Simulation summary

crystal, symmetry, system, functional, result
K₂Te₃ (dipotassium tritelluride), No. 62, "Se at the Te position (SeTe) (6-fold site), 1 in every 24 substituted", r2SCAN meta-GGA, computed widest DOS gap near the Fermi level EF 0.677 eV; computed HOMO-LUMO gap 0.677 eV
HoVO4, I41/a, "(001) surface, 5.5 Å film", HSE06 hybrid DFT, largest single-site spin moment (m_max) 3.940 Bohr magnetons